Calculations on a 2D sheet of As2S3 (arsenic trisulfide) with DFT-PBEsol yield a CBM depth below vacuum of 3.82 eV. Calculations on AlB4As5(11-20) surface (space group R3m, #160) (3.5 Å film) with DFT-PBEsol yield a CBM depth below vacuum of 4.18 eV. Calculations on K4CdAs2 (space group R-3m, #166) with DFT (r2SCAN) yield a heat of formation of -0.55 eV per atom. With DFT-PBEsol, we obtain for Al substituting for Si in FeB-type LaSi (space group Pnma) (1 in 16) an energy of substitution of 0.79 eV. With DFT (LDA), we obtain for ordered Zr0.25Hf0.75O2 (space group Pmm2, #25) a calculated E_gap of 4.50 eV. Calculations on Mo_V in Na3VO4 (sodium orthovanadate) (space group I-42m, #121) (1 in 4) with vdW-DF-cx yield a total spin moment m_s of the cell of 1 μ_B and a maximum spin magnetic moment on a single atom of 0.585 μ_B. Calculations on the (001) surface of In2MoO6 (space group P42/mnm) (9.6 Å film) with DFT-PBE yield a calculated E_gap of 1.42 eV. With DFT (LDA), we obtain for Si substituting for As (site 1 of 4) in Ga3PAs2 (space group P3m1) (1 in 12) a calculated largest spacing between adjacent energy levels near the Fermi level of 0.467 eV and a calculated energy gap between occupied and unoccupied states of 0.000 eV. With AM05, we obtain for TiMoCo6 (space group P-6m2, #187) a DOS within ~0.4 eV of E_F of 1.168 states/eV per atom. With DFT-PBE, we obtain for the (110) surface of B2 CoAl (space group Pm-3m) (8.0 Å film) a DOS within ~0.2 eV of E_F of 0.731 states/eV per atom. With DFT-PBE, we obtain for Pb_Pt (8-fold site) in MnFe2Pt (space group Pmm2, #25) (12.5% Pb) a lattice parameter a of 3.252 Å, a b lattice parameter of 4.096 Å, a unit-cell parameter c of 8.203 Å, a doped-site bond distance d_avg, averaged over the 8 nearest neighbours of 2.699 Å and a relative variation of the volume per atom of 1.708 %. With PET-MAD-S 1.6 (machine-learned potential), we obtain for GaVC2 (space group P63mc, #186) a volume of 12.0 Å³/atom. With PET-OMat-S+D3(BJ) (machine-learned potential), we obtain for S substituting for Br (next to 2 Hg) in CdHgBr4 (space group P-4m2) (under +0.75% of biaxial strain in the (001) plane, 1 in 16) an energy of substitution of 1.86 eV. Calculations on ZrHf2TiO8 (space group P-1) with SCAN yield a calculated E_gap of 2.78 eV. With DFT-PBE, we obtain for Ni_Al in SiAl2 (space group I4/mmm, #139) (1 in 18) a lattice parameter a of 2.924 Å, a unit-cell parameter c of 10.96 Å, a doped-site bond distance d_avg, averaged over the 12 nearest neighbours of 2.761 Å and a relative variation of the volume per atom of -0.103 %. With DFT-PBEsol, we obtain for ordered Hf0.25Ti0.75O2 (space group Amm2, #38) (remark: doubtful) a unit-cell parameter c of 11.29 Å. Calculations on Bi_Te in NbWS3Te (space group P3m1, #156) (under +0.8% of biaxial strain in the (0001) plane (on the ordered crystal's own axes), 1 in 4) with rev-vdW-DF2 yield a lattice parameter a of 3.338 Å, a unit-cell parameter c of 12.55 Å, a doped-site bond distance d_avg, averaged over the 3 nearest neighbours of 2.961 Å and a relative variation of the volume per atom of 0.193 %. With PBE+D3(BJ), we obtain for a sheet of In4Ga2Se5S (space group Cm) (1 layer) (remark: doubtful) a CBM depth below vacuum of 4.28 eV. Calculations on V_Ge⁰ in ordered Si0.5Ge0.25Sn0.25 (space group Pmm2, #25) (32-atom cell, from the pure elements) with DFT (LDA) yield a formation enthalpy of 2.35 eV. Calculations on a (0001) thin film of Te (tellurium) (about 12 Å thick) with PW91 yield a CBM depth below vacuum of 5.01 eV. Calculations on Zn4Ge2SnSiN8 (space group P1, #1) with MACE-MPA-0 (machine-learned potential) yield a heat of formation of -0.33 eV per atom. Calculations on ordered Sn0.5Si0.5O2(010) surface (space group Cmmm, #65) (16.3 Å film) with MACE-MPA-0 (machine-learned potential) yield a surface formation energy of 1.13 J/m^2. Calculations on V_Ge⁰ in ordered Sn0.5Ge0.5Se (space group Pmc21, #26) (32-atom cell) with rVV10 yield a calculated largest spacing between adjacent energy levels near the Fermi level of 0.528 eV and a calculated energy gap between occupied and unoccupied states of 0.000 eV. Calculations on a 2D sheet of ordered W0.5Mo0.5Se2 (space group Pmma, #51) (1 layer) with DFT (LDA) yield a valence band maximum below the vacuum level of 5.50 eV. With DFT-PBEsol, we obtain for V_Zn⁰ in Mg2ZnO3 (space group Immm, #71) (under +1.5% of biaxial strain in the (001) plane ({110} on the underlying cubic axes), 30-atom cell) an avg. 1NN radial relaxation around the defect (+ outward, − inward) of 0.130 Å and a maximum host-atom displacement of 0.177 Å. With DFT-PBEsol, we obtain for LiAg2Br3(010) surface (space group Cmmm, #65) (8.4 Å film) a calculated E_gap of 0.83 eV. Calculations on CoNiB (space group Fmmm) with DFT-PBE yield a net spin moment of 0.21 Bohr magnetons per atom. Calculations on VMoN2(10-10) surface (space group P63/mmc, #194) (9.7 Å film) with DFT (LDA) yield a DOS within ~0.2 eV of E_F of 0.572 states/eV per atom. With vdW-DF2, we obtain for a 2D sheet of AlIn3Sb2Bi2 (space group Fmm2, #42) (2 layers) (remark: doubtful) a workfunction of 4.27 eV. Calculations on FeB-type titanium monosilicide(100) surface (space group Pnma, #62) (13.1 Å film) with DFT (LDA) yield a DOS within ~0.2 eV of E_F of 0.538 states/eV per atom. With DFT (LDA), we obtain for the (100) surface of Nb2W3Mo2 (space group C2/m) (14.8 Å film) a mean distance to the closest neighbouring atom of 2.673 Å, a z_max − z_min of the slab's atomic positions of 13.81 Å and a smallest interatomic separation of 2.622 Å. With DFT-PBE, we obtain for a (10-10) film of AuCdSn2 (about 12 Å thick (on the ordered crystal's own axes)) a DOS within ~0.2 eV of E_F of 0.381 states/eV per atom.